Be at the Cu(111)/β-Si$_3$N$_4$(0001) coincidence interface, 1 solute per 0.50 nm², 9:1 surface unit cell match, twist angle 0°, Si$_3$N$_4$ strain -0.3% and -0.3% by RPBE (remark: not checked against measurements; an idealized interface, with no sites tried inside the Si3N4) => minimum segregation energy over all sites, relative to a substitutional site in bulk Cu (negative if bound) -0.52 eV
non-crystalline SiO$_2$ layer over a non-crystalline InGaZnO$_4$ underlayer, interstitial H (charge +1; 4.1 Å into the amorphous SiO2 from the interface; nearest its centre are H at 0.0 Å, O at 1.0 Å and O at 1.5 Å) in a stack by PBEsol on HSE06 geometries (remark: atoms' shifts narrowly missed their lab check; one small model of the interface) => initial-state O 1s binding energy shift due to the defect, for a single atom 1.0 Å from the defect centre 2.93 eV, initial-state O 1s binding energy shift due to the defect, for a single atom 1.5 Å from the defect centre 1.72 eV, initial-state Si 2p binding energy shift due to the defect, for a single atom 2.3 Å from the defect centre 1.35 eV, initial-state Si 2p binding energy shift due to the defect, for a single atom 2.4 Å from the defect centre 1.13 eV, defect-induced initial-state O 1s binding-energy shift for one atom 2.5 Å from the defect center (lower-valued of 2 site types at that distance) 0.77 eV, initial-state contribution to the defect-induced O 1s binding-energy shift ΔE$_B$ of an individual atom 2.5 Å from the defect center (algebraically higher of 2 distinct shifts at that distance) 1.15 eV